- monoclinic Nb6C5 in C2/m: r²SCAN plasma energy in r2SCAN 3.72 eV, resistivity at 300 K of a square wire 8 nm wide in r2SCAN 44.1 μΩ cm, phonon-limited resistivity at 77 K by Ziman's formula in r2SCAN 2.87 μΩ cm, Drude lifetime of the electrons at 300 K in r2SCAN 10.2 fs, rise of the phonon-limited resistivity with temperature at 300 K in r2SCAN 0.455 % per K, ratio of the highest to the lowest resistivity by direction 1.50
- MgAg6Sn in P4/mmm: the bands' velocities (r2SCAN, with PBEsol's spin-orbit correction) plasma energy in r2SCAN 7.15 eV
- Ba3Ge2N2 in P21/m: r²SCAN plasma energy in r2SCAN 1.97 eV, resistivity at 300 K of a square wire 8 nm wide in r2SCAN 30.2 μΩ cm, phonon-limited resistivity at 77 K by Ziman's formula in r2SCAN 10.09 μΩ cm, Drude lifetime of the electrons at 300 K in r2SCAN 19.5 fs, rise of the phonon-limited resistivity with temperature at 300 K in r2SCAN 0.386 % per K, ratio of the highest to the lowest resistivity by direction 66.91
- InSn2S4 in R-3m, spin-orbit: if heavy: the bands' velocities (r2SCAN, with PBEsol's spin-orbit correction) plasma energy in r2SCAN 2.72 eV
- Ti4AlBN2 in P63/mmc: r²SCAN plasma energy in r2SCAN 2.96 eV, resistivity at 300 K of a square wire 8 nm wide in r2SCAN 43.1 μΩ cm, phonon-limited resistivity at 77 K by Ziman's formula in r2SCAN 1.56 μΩ cm, Drude lifetime of the electrons at 300 K in r2SCAN 16.5 fs, rise of the phonon-limited resistivity with temperature at 300 K in r2SCAN 0.478 % per K, ratio of the highest to the lowest resistivity by direction 2.57
- Sn2Se3 in P-3m1: the bands' velocities (r2SCAN, with PBEsol's spin-orbit correction) plasma energy in r2SCAN 2.54 eV
- Hf2SnP in P63/mmc: the bands' velocities (r2SCAN, with PBEsol's spin-orbit correction) plasma energy in r2SCAN 4.11 eV
- CaCu4Ga in P-6m2: r²SCAN plasma energy in r2SCAN 6.52 eV, resistivity at 300 K of a square wire 8 nm wide in r2SCAN 11.4 μΩ cm, phonon-limited resistivity at 77 K by Ziman's formula in r2SCAN 1.59 μΩ cm, Drude lifetime of the electrons at 300 K in r2SCAN 13.1 fs, rise of the phonon-limited resistivity with temperature at 300 K in r2SCAN 0.353 % per K, ratio of the highest to the lowest resistivity by direction in r2SCAN 1.95